First-principles data

Bi2TeSSe, 2D form by PBE (remark: doubtful: the cell and its end members may not have kept one structure) -> alloy formation energy referenced to the corresponding Bi2Te2Se and Bi2S2Se sheets 30.65 meV per atom